Simulation summary

1. Li6CoO4 (P42/nmc), Cd substituting for Li (site 2 of 2), 1 in 24: DFT-PBEsol net spin magnetisation per cell 11 μ_B, max. atomic spin moment ms 2.316 μ_B
2. MgTa₄Rh₅ (P4/mmm, #123): DFT-r2SCAN density of states N(E) averaged over approximately EF ± 0.2 eV 0.764 states/eV per atom